beta-Sn2P2O7 (P-1) | HSE06 | calculated smallest valence-to-conduction band separation at the same k-point 4.50 eV | calculated band gap with SOC 4.43 eV | calculated minimum direct band gap with spin-orbit coupling 4.48 eV
LiHgAs (Fddd, orthorhombic) | r2SCAN | cell volume per atom 23.7 Å³ per atom
CaBi2InO6 (R3, rhombohedral) | r2SCAN shifted to the HSE06 gap | real part of the refractive index at 589 nm with the electric field perpendicular to c 2.38 | refractive index along the c axis at 589 nm 2.15
Ca3Ru4Ge4 (I-43m, cubic) | r2SCAN | average Bader volume of Ca 14.4 Å³ | average Bader volume of Ru 20.9 Å³ | average Bader volume of Ge 22.3 Å³
C28H32B2N8O2S4U (P-1, triclinic) | r2SCAN+rVV10 | hole effective mass along a direction 3° from [1−10] 1.1 m_e | hole effective mass along a direction 11° from [110] 15 m_e
ZrPd2Pt8 (C2/m, monoclinic) | r2SCAN | cell volume per atom 15.6 Å³ per atom
Ca2CeBr6 (C2/m, monoclinic) | r2SCAN+rVV10 | 5d orbital population per Ce atom (occupied states) 1.3 | occupied Ce 5d band center relative to the valence band maximum -4.33 eV | 4f orbital population per Ce atom (occupied states) 1.5 | occupied Ce 4f band center relative to the valence band maximum -0.07 eV | 4p orbital population per Br atom (occupied states) 5.6 | occupied Br 4p band center relative to the valence band maximum -5.53 eV
La2CrPd3As4 (P-4m2, tetragonal) | r2SCAN | nearest-neighbour bond length d(Pd–As) 2.51 Å | nearest-neighbour bond length d(Cr–As) 2.59 Å | nearest-neighbour bond length d(La–As) 3.30 Å
Sc2Ti2Sb2N (I4/mmm, tetragonal) | r2SCAN | zz component of the Sc electric-field-gradient tensor in its principal axis system -2.97 ×10²¹ V/m² | EFG asymmetry parameter η at the Sc site 0.12 | absolute value of the nuclear quadrupole coupling constant of scandium 15.8 MHz | highest-frequency Sc NQR line 3.38 MHz | zz component of the Ti electric-field-gradient tensor in its principal axis system -9.03 ×10²¹ V/m² | EFG asymmetry parameter η at the Ti site 0.07
BaLaIr (P-3m1) | r2SCAN+rVV10 | wavelength of the reflectance dip 620 nm | reflectance at the dip 21 %
RbZr2Se6 (Immm, orthorhombic) | r2SCAN+rVV10 | energy width ΔE of the hyperbolic window 1.60 eV | mean ε2 over 800–2500 nm (interband only, no Drude term) 0.57
Hf3ZrSe8 (R-3m, rhombohedral) | r2SCAN+rVV10 shifted to the HSE06 gap | refractive index n (λ → ∞) 3.09 | electronic dielectric constant 9.52 | index of refraction at 589 nm 4.28 | Δn(λ → ∞) 0.578 | birefringence (λ = 589 nm) 1.523 | direct-transition absorption onset at α = 1 × 10⁴ cm⁻¹ 1.97 eV